monoclinic In2GeSiO7 (Cm) by PBEsol → shortest Si–neighbor distance in the first coordination shell 1.613 angstrom, longest Si bond length in the first coordination shell 1.657 angstrom
monoclinic Si6C5Ge (Cm) by PBEsol → shortest Si–neighbor distance in the first coordination shell 1.853 angstrom, longest Si bond length in the first coordination shell 2.259 angstrom
monoclinic TiGeSi (C2/c) by PBE → shortest Si–neighbor distance in the first coordination shell 2.579 angstrom, longest Si bond length in the first coordination shell 2.867 angstrom
tetragonal SiWO5 (I4mm) by PBEsol (remark: doubtful) → shortest Si–neighbor distance in the first coordination shell 1.703 angstrom